Computed values

We ran DFT (r2SCAN) on La2Si3O9 [P63/m] and found that its D_calc is 4.15 g/cm^3, its decomposition energy ΔE_d (compound minus competing phases) is 43 meV atom⁻¹ and its E_coh per atom is 6.73 eV atom⁻¹.

When Hf14ZrTcO32 [P1] is calculated with DFT (r2SCAN) (remark: the magnetic order is undecided), the total magnetic moment per atom is 0.06 μ_B/atom.

We ran r2SCAN+rVV10 on Sn8(SCN)7(SeCN)F8 [Cm] and found that its formation energy is -0.64 eV atom⁻¹.

We ran DFT (r2SCAN) on the (10-11) surface of La7Ti8RuSb8O48 [P312] (remark: may be polar) and found that its E_surf is 0.88 J/m².